DFT results

formula  case  theory  remark  ionisation energy (face near the dopants) [eV]  ionisation energy (far face) [eV]  electron affinity (face near the dopants) [eV]  electron affinity (far face) [eV]  calculated band gap (counting any surface states) [eV]
polar o-phase (Pca21) Hf$_{0.5}$Zr$_{0.5}$O$_{2}$ (010) film with 6 layers of metal ions and vacuum on both sides  polar axis c, Hf and Zr in alternate planes, 2×1 cell, bare, doped with 2 N for O and 1 O vacancy per 53 Å² cell, dopants in the outermost cation layer  one-shot HSE06 on r2SCAN+rVV10 orbitals and geometries  not checked against measurements; the k-mesh can miss a band edge  7.86  8.53  3.05  3.72  4.81